Simulation summary

Calculations on Ba2PtAu3Sb4 (space group P-4m2, #115) with r2SCAN+rVV10 yield an Au–Sb nearest-neighbor distance of 2.71 Å, a Pt–Sb nearest-neighbor distance of 2.76 Å and a Ba–Pt nearest-neighbor distance of 3.57 Å.
With r²SCAN, we obtain for Mg2PtZn (space group Cmcm) a distance between nearest zinc atoms of 2.48 Å, a Pt–Zn nearest-neighbor distance of 2.53 Å and a Mg–Pt nearest-neighbor distance of 2.67 Å.